Simulation summary

C6H8Al2O4 (P-1), at 3 GPa by LC-ωPBE → calculated lowest direct band-gap energy E_dir 9.599 eV